{"formula": "HfZr3O8", "sg": "Pmm2", "case": "-2% biaxial strain in the (001) plane", "xc": "DFT (PBEsol)", "longest center-to-vertex distance in the O coordination polyhedron [Å]": 2.619, "relative change in the (001) interplanar spacing [%]": 0.961}
{"formula": "Nb1 O5 Ta1", "sg": "P2/m, #10", "case": "biaxial ε∥ = -0.5%, (100) plane", "xc": "DFT (r2SCAN)", "longest center-to-vertex distance in the O coordination polyhedron [Å]": 2.102, "relative change in the (100) interplanar spacing [%]": 0.360}
{"formula": "orthorhombic tridymite (silica)", "sg": "C2221, #20", "case": "biaxial ε∥ = +2%, (001) plane", "xc": "DFT (PBEsol)", "longest center-to-vertex distance in the O coordination polyhedron [Å]": 1.620, "relative change in the (001) interplanar spacing [%]": 0.224}
{"formula": "Ge1 O1 Sb2 Si1", "sg": "Cc, #9", "case": "+2% [001] uniaxial strain", "xc": "DFT (PBEsol)", "longest center-to-vertex distance in the O coordination polyhedron [Å]": 1.864, "average lateral strain [%]": 0.042}
{"formula": "monoclinic GaAlO3", "sg": "C2/m", "case": "-0.8% uniaxial strain along [100]", "xc": "DFT (PBEsol)", "longest center-to-vertex distance in the O coordination polyhedron [Å]": 2.070, "average lateral strain [%]": 0.235}
{"formula": "Na2 O2 Pt1", "sg": "Immm, #71", "case": "+1.5% [001] uniaxial strain", "xc": "DFT (PBE)", "longest center-to-vertex distance in the O coordination polyhedron [Å]": 2.071, "average lateral strain [%]": -0.314}
{"formula": "Ge1 O4 Sn1", "sg": "Pnc2, #30", "case": "biaxial ε∥ = +3%, (001) plane", "xc": "DFT (r2SCAN)", "longest center-to-vertex distance in the O coordination polyhedron [Å]": 2.120, "relative change in the (001) interplanar spacing [%]": -2.478}
{"formula": "La2 O8 Sb1 Ta1", "sg": "Cm, #8", "case": "biaxial ε∥ = +2%, (010) plane", "xc": "DFT (PBEsol)", "longest center-to-vertex distance in the O coordination polyhedron [Å]": 2.114, "relative change in the (010) interplanar spacing [%]": -0.969}
{"formula": "Cl2 O1 Sr2", "sg": "Cmmm, #65", "xc": "DFT (r2SCAN)", "longest center-to-vertex distance in the O coordination polyhedron [Å]": 2.412}
{"formula": "Cd1 Mg1 O4 Zn2", "sg": "Pmm2, #25", "xc": "DFT (LDA)", "longest center-to-vertex distance in the O coordination polyhedron [Å]": 2.171}
{"formula": "O4 Ti1 W1", "sg": "Cmmm, #65", "case": "biaxial ε∥ = -3%, (100) plane", "xc": "DFT (PBE)", "longest center-to-vertex distance in the O coordination polyhedron [Å]": 1.996, "relative change in the (100) interplanar spacing [%]": 1.159}
{"formula": "Al3 Ga1 O6", "sg": "Cm, #8", "case": "+2% [100] uniaxial strain", "xc": "DFT (PBE)", "longest center-to-vertex distance in the O coordination polyhedron [Å]": 2.082, "average lateral strain [%]": -0.546}
{"formula": "O8 Si3 Sn1", "sg": "C2, #5", "case": "+1.5% [010] uniaxial strain", "xc": "DFT (PBEsol)", "longest center-to-vertex distance in the O coordination polyhedron [Å]": 1.635, "average lateral strain [%]": -0.023}
{"formula": "Ir1 O5 W1", "sg": "Amm2, #38", "case": "+1% [010] uniaxial strain", "xc": "DFT (r2SCAN)", "longest center-to-vertex distance in the O coordination polyhedron [Å]": 2.073, "average lateral strain [%]": -0.157}
{"formula": "Ba1 Ca1 Hf1 O6 Zr1", "sg": "Pm, #6", "case": "+2% [100] uniaxial strain", "xc": "DFT (r2SCAN)", "longest center-to-vertex distance in the O coordination polyhedron [Å]": 2.262, "average lateral strain [%]": -0.421}
{"formula": "SnSiO4", "sg": "Pmn21", "case": "+0.5% biaxial strain in the (001) plane", "xc": "DFT (PBE)", "longest center-to-vertex distance in the O coordination polyhedron [Å]": 2.119, "relative change in the (001) interplanar spacing [%]": -0.529}
{"formula": "O5 Ta1 V1", "sg": "Cmmm, #65", "case": "under an applied pressure of 6 GPa", "xc": "DFT (r2SCAN)", "longest center-to-vertex distance in the O coordination polyhedron [Å]": 1.907, "volumetric change [%]": -4.002}
{"formula": "Y2ZrO5", "sg": "Pnma", "case": "+3% uniaxial strain along [001]", "xc": "DFT (PBEsol)", "longest center-to-vertex distance in the O coordination polyhedron [Å]": 2.415, "average lateral strain [%]": -0.762}
{"formula": "Al1 Cd1 In1 O4", "sg": "Imma, #74", "case": "biaxial ε∥ = +4.5%, (001) plane", "xc": "DFT (PBE)", "longest center-to-vertex distance in the O coordination polyhedron [Å]": 2.277, "relative change in the (001) interplanar spacing [%]": -5.301}
{"formula": "Hf1 O8 Ti3", "sg": "C222, #21", "case": "under an applied pressure of 12 GPa", "xc": "DFT (PBEsol)", "longest center-to-vertex distance in the O coordination polyhedron [Å]": 2.072, "volumetric change [%]": -5.891}
{"formula": "alpha-sodium hydroxide", "case": "under an applied pressure of 3 GPa", "xc": "DFT (PBE)", "longest center-to-vertex distance in the O coordination polyhedron [Å]": 0.973, "volumetric change [%]": -10.37}
{"formula": "O2 Ru1 S2 Sr2", "sg": "Imm2, #44", "case": "+1% [001] uniaxial strain", "xc": "DFT (PBE)", "longest center-to-vertex distance in the O coordination polyhedron [Å]": 2.012, "average lateral strain [%]": -0.220}
{"formula": "LuTaO4", "sg": "P2/c", "case": "+0.75% uniaxial strain along [100]", "xc": "DFT (PBE)", "remark": "doubtful: this method may have relaxed the cell to another structure than the given one", "longest center-to-vertex distance in the O coordination polyhedron [Å]": 2.192}
{"formula": "Fe2 Mo1 O8 W1", "sg": "P2, #3", "case": "biaxial ε∥ = +1.6%, (010) plane", "xc": "DFT (PBE)", "longest center-to-vertex distance in the O coordination polyhedron [Å]": 2.158, "relative change in the (010) interplanar spacing [%]": -1.537}
{"formula": "GeSiO4", "sg": "Cmmm", "case": "+0.5% biaxial strain in the (100) plane", "xc": "DFT (PBE)", "longest center-to-vertex distance in the O coordination polyhedron [Å]": 1.967, "relative change in the (100) interplanar spacing [%]": -0.174}
{"formula": "Mn5 O8", "sg": "C2/m, #12", "case": "-1.2% [010] uniaxial strain", "xc": "DFT (PBEsol)", "remark": "doubtful: this method may have relaxed the cell to another structure than the given one", "longest center-to-vertex distance in the O coordination polyhedron [Å]": 2.075, "average lateral strain [%]": 0.306}
{"formula": "Cu5 In3 O4", "sg": "Pm, #6", "case": "under an applied pressure of 8 GPa", "xc": "DFT (PBEsol)", "longest center-to-vertex distance in the O coordination polyhedron [Å]": 1.944, "volumetric change [%]": -12.71}
{"formula": "Sn2OF2", "sg": "C2/m", "case": "-2.25% uniaxial strain along [001]", "xc": "rev-vdW-DF2", "longest center-to-vertex distance in the O coordination polyhedron [Å]": 2.124, "average lateral strain [%]": 0.930}
{"formula": "Pb4HfZrSn2O12", "sg": "Amm2", "case": "+0.5% biaxial strain in the (100) plane", "xc": "DFT (PBEsol)", "longest center-to-vertex distance in the O coordination polyhedron [Å]": 2.226, "relative change in the (100) interplanar spacing [%]": -0.310}
{"formula": "Mg1 O2 Zn1", "sg": "Cmmm, #65", "case": "biaxial ε∥ = -0.8%, (001) plane", "xc": "DFT (PBE)", "longest center-to-vertex distance in the O coordination polyhedron [Å]": 2.029, "relative change in the (001) interplanar spacing [%]": 0.752}
{"formula": "Hf2 O8 Ti1 V1", "sg": "C2/m, #12", "case": "biaxial ε∥ = -0.8%, (001) plane", "xc": "DFT (PBEsol)", "longest center-to-vertex distance in the O coordination polyhedron [Å]": 2.076, "relative change in the (001) interplanar spacing [%]": 1.037}
{"formula": "BaSrTi2O6", "sg": "Amm2", "case": "-4.5% uniaxial strain along [001]", "xc": "DFT (PBEsol)", "longest center-to-vertex distance in the O coordination polyhedron [Å]": 2.032, "average lateral strain [%]": 0.951}